| formula | case | functional | remark | result |
|---|---|---|---|---|
| an O vacancy near the interface of amorphous SiO2 on amorphous InGaZnO4 | 3.2 Å into the amorphous SiO2 from interface 1, at a site bonded to 2 Si | TASK | one site in one model; includes a wider rearrangement of the stack; not converged with the cell's size; the same calculation in HSE06 missed its lab check | thermodynamic charge-state transition energy (+2/0) measured from the valence band top of amorphous InGaZnO4 1.72 eV |
| vacant O site with NH introduced, near the interface of amorphous Al2O3 on amorphous InGaZnO4 | d_int = 1.5 Å (in a-InGaZnO4, from interface #1) | TASK | one site in one model; a metastable level in HSE06; the same calculation in HSE06 missed its lab check | thermodynamic charge-state transition energy (+2/+1) measured from the valence band top of amorphous InGaZnO4 1.36 eV |
| missing O atom near the interface of amorphous HfO2 with amorphous InGaZnO4 | at a depth of 0.1 Å in amorphous InGaZnO4 from interface 2, with 2 Hf, 1 In and 1 Zn nearest neighbors | TASK | one site in one model; one charge is only metastable; the glass itself may hold the carrier; a nearby site is lower; a lower state of another sort isn't counted; a lower structure may be missing; the same calculation in HSE06 missed its lab check | thermodynamic charge-state transition energy (+2/0) measured from the valence band top of amorphous InGaZnO4 3.12 eV |